With WC, we obtain for Ir3CuAl4 (#123) an electronic DOS in a window of about ±0.2 eV centered on the Fermi energy of 0.222 states/eV per atom.